Calculated properties

With ωB97X-D3(BJ), we obtain for gaseous AsPhCl2 (name: dichloro(phenyl)arsine) a central atom–ligand distance d(As–C) of 1.931 Å, a central atom–ligand distance d(As–Cl) of 2.174 Å, a C–As–Cl angle of 98 deg and a Cl–As–Cl valence angle of 98 deg. Calculations on gaseous As(vinyl)3 (name: trivinylarsine) with ωB97X-D3(BJ) yield a central atom–ligand distance d(As–C) of 1.940 Å, a min ∠C-As-C of 96 deg and a widest C–As–C angle of 98 deg.